When one NH3 molecule on a free-standing h-BN monolayer with a pore of four hexagons fused like pyrene (16 atoms removed), each of the 10 pore-edge atoms saturated by one H (relaxed defect asymmetric between its two sides, one designated the upper) is calculated with rev-vdW-DF2 on r²SCAN+rVV10 geometries (remark: r2SCAN+rVV10 missed its lab check on the few such cases measured; partly strain, at r2SCAN+rVV10's lattice constant), the barrier to pass through the sheet from its deepest physisorption well is 0.038 eV.